Simulation summary

C6H8CuIN2 (space group P21/c)
functional: r2SCAN+rVV10
average Bader charge of N: -1.29 e
average Bader charge of H: 0.05 e
average Bader charge of Cu: 0.45 e
average Bader charge of C: 0.36 e
average Bader charge of I: -0.43 e